* amorphous SiO2 with 4.1 OH per 100 Å² of surface, reaction O-H* + Si2Cl6 → O-Si(SiCl3)Cl2* + HCl at a full inhibitor layer of (dimethylamino)trimethylsilane (bound by SiMe3(NMe2) + H* → SiC3H9* + C2H7N; 2.8 per nm²), less one molecule per cell,, 1.45 nm² supercell, gas pressure 10 Pa: transition-state theory on optB88-vdW//r2SCAN+rVV10 (remark: not checked against measurements; one patch of a glass that a learned potential made; the slab has a lower form; with estimated vibrations) Arrhenius activation energy Ea with the adsorbed state as initial state, T = 400 °C 1.18 eV, common logarithm of the forward reaction rate coefficient (per second, from the adsorbed state) at 400 °C 2.9, log10 of the back-reaction rate constant in s⁻¹ at 400 °C 4.7, log10 of the rate coefficient for desorption of the gaseous product in s⁻¹ at 400 °C 13.0, log10 of the reactive sticking probability at 400 °C -9.0
* amorphous Si3N4 with 4.3 NH2 and 4.3 NH per nm², carrying the product of Mo(C6H6)2 → Mo(C6H6)* + C6H6, reaction Mo(C6H6)* + H2 → MoH(C6H6)* + H* (with that H on an atom that held the fragment, with further changes of bonds), 1.16 nm² supercell, gas pressure 10 Pa: transition-state theory on ωB97M-V//r2SCAN+rVV10 (remark: not checked against measurements; a lower path may exist; includes a rearrangement of the surface; its edge-sharing tetrahedra may be unusually reactive; one patch of a glass that a learned potential made; the adsorbed molecule has a nearly broken bond; the precursor's own reaction is doubtful; the slab has a lower form) Arrhenius activation energy Ea with the adsorbed state as initial state, T = 250 °C 1.74 eV, common logarithm of the forward reaction rate coefficient (per second, from the adsorbed state) at 250 °C -3.8, log10 of the forward rate per site in s⁻¹ at 250 °C, ignoring the reverse reaction -12.8
* pristine Ru(0001), reaction CoCp(CO)2 → C7H4CoO2* + H* (by C-H scission; CoCp(CO)2 = dicarbonyl(cyclopentadienyl)cobalt) at a full inhibitor layer of butanethiol (bound by BuSH → C4H9S* + ½ H2; 5.7 per nm²), less one molecule per cell,, 1.57 nm² supercell, gas pressure 10 Pa: transition-state theory on r2SCAN+rVV10 (remark: not checked against measurements; with estimated vibrations) Arrhenius activation energy Ea with the adsorbed state as initial state, T = 250 °C 0.63 eV, log10 of the prefactor of the reaction from the adsorbed state in s⁻¹ at 250 °C 11.6, common logarithm of the forward reaction rate coefficient (per second, from the adsorbed state) at 250 °C 5.5, log10 of the back-reaction rate constant in s⁻¹ at 250 °C 7.9, log10 of the reactive sticking probability at 250 °C -6.5